Simulation summary

BaCuCmSe₃ [Cmcm] was studied in r²SCAN+rVV10, where its formation energy equals -1.8 eV/atom.
the manganese hafnium fluoride MnHfF₆ [R3̄] was studied in r²SCAN+U, where its electron effective mass equals 0.63 m_e.
Within hybrid DFT (HSE06), GaMg₂N₄Sb [Pmn2₁] is found to have a calculated band gap of 2.6 eV.
Within DFT (r2SCAN), intermetallic Ta₅Mo₄Rh [P4/mmm] is found to have a reflectance (450 nm) of 51 %, a reflectance (550 nm) of 56 %, a reflectance (633 nm) of 61 % and a reflectance (650 nm) of 61 %.
Within hybrid DFT (HSE06), intermetallic Ni₅Pt₇ [P1̄] is found to have a calculated band gap of 0.0 eV.
intermetallic Y₃Pd₄In₂ [C2/m] was studied in DFT (r2SCAN), where its reflectance (450 nm) equals 41 %, its reflectance (550 nm) equals 47 %, its reflectance (633 nm) equals 56 % and its reflectance (650 nm) equals 57 %.
C₁₃H₁₄ClN [P2₁] was studied in r²SCAN+rVV10, where its mean Bader basin volume (C) equals 11.2 Å³, its mean Bader basin volume (H) equals 6.0 Å³, its mean Bader basin volume (N) equals 13.1 Å³ and its mean Bader basin volume (Cl) equals 36.7 Å³.
Within r²SCAN+rVV10, La7GeBi2N2 [I4/mmm] is found to have a reflectance (450 nm) of 36 %, a reflectance (550 nm) of 38 %, a reflectance (633 nm) of 35 % and a reflectance (650 nm) of 34 %.
Within r²SCAN+rVV10, AuBaSbSe₃ [P2₁/m] is found to have a hole mass (along b) of 0.40 m_e and a hole mass (along a) of 3.2 m_e.
CsO₇P₂Ti [P2₁/c] was studied in r²SCAN+U, where its bulk over shear modulus equals 1.55, its longitudinal sound speed equals 5.48 km/s, its transverse sound speed equals 3.23 km/s, its mean sound speed equals 3.58 km/s, its Debye temperature equals 434 K and its minimum lattice thermal conductivity equals 1.1 W/(m K).
Within DFT (r2SCAN), intermetallic SrLaPt₄ [F4̄3m] is found to have a unscreened plasma energy of free electrons of 4.34 eV, a lowest plasmon of 12.14 eV, a plasmonic quality −ε1/ε2 at 633 nm of 0.30, a sunlight absorbed by an opaque piece of 42 %, a daylight through a 10 nm film of 29 % and a mean interband ε2 from 800 to 2500 nm of 31.
Bi3AuO6 [Cmc21] was studied in DFT (r2SCAN), where its nearest neighbours (Au–O) equals 1.99 Å and its nearest neighbours (Bi–O) equals 2.19 Å.
Within DFT (r2SCAN), intermetallic Zr₆ZnBi [Pm3̄] is found to have a plasma frequency of 3.28 eV, a rms Fermi velocity of 3.14 ×10⁵ m/s, a resistivity times mean free path of 15.3 ×10⁻¹⁶ Ω m² and a spin polarisation of current of 25 %.
Within r²SCAN+U+rVV10, the tungsten molybdenum bromide WMo₂Br₁₂ [P3̄1m] is found to have an electron effective mass of 1.50 m_e.
Li2PbZrF8 [I-4] was studied in DFT (r2SCAN), where its distance to the next valence band equals 1.30 eV.
the potassium osmium fluoride K₂OsF₆ [P3̄m1] was studied in DFT (r2SCAN), where its volume equals 15 Å³/atom.
intermetallic LaPd₂Au [R3̄m] was studied in DFT (r2SCAN), where its nearest neighbours (Pd–Au) equals 2.74 Å and its nearest neighbours (La–Pd) equals 2.88 Å.
Within DFT (r2SCAN), intermetallic RhAgIn₂ [P4/mmm] is found to have a nearest neighbours (Rh–In) of 2.79 Å and a nearest neighbours (Ag–In) of 2.96 Å.
Cs2Pr2ThTe6 [C2/m] was studied in r²SCAN+rVV10, where its hole mass (along a) equals 0.50 m_e, its hole mass (along b) equals 0.58 m_e and its hole mass (normal to the ab plane) equals 14 m_e.
the radium uranium sulfide Ra₂US₄ [Pbam] was studied in r²SCAN+rVV10, where its other spins edge below the valence band top equals 1.58 eV and its other spins edge above the conduction band bottom equals 0.80 eV.
BrCl₂Cs₂IYb [I4mm] was studied in r²SCAN+rVV10 shifted to the HSE06 gap, where its refractive index at long wavelengths equals 1.70, its electronic permittivity equals 2.89, its refractive index at 589 nm equals 1.73, its birefringence at long wavelengths equals 0.006, its birefringence at 589 nm equals 0.003 and its Abbe number equals 25.
Within DFT (r2SCAN), intermetallic Hf₃Zr₃Co₄ [Amm2] is found to have a nearest neighbours (Hf–Co) of 2.57 Å and a nearest neighbours (Zr–Co) of 2.58 Å.
B₂CCeRh₂ [I4/mmm] was studied in DFT (r2SCAN) (remark: metallic, and in good metals electrons carry most of the heat), where its bulk over shear modulus equals 3.25, its longitudinal sound speed equals 5.89 km/s, its transverse sound speed equals 2.75 km/s, its mean sound speed equals 3.10 km/s, its Debye temperature equals 397 K and its minimum lattice thermal conductivity equals 1.2 W/(m K).
Ag6AuZn2 [C2/m] was studied in DFT (r2SCAN), where its formation energy equals -0.1 eV/atom.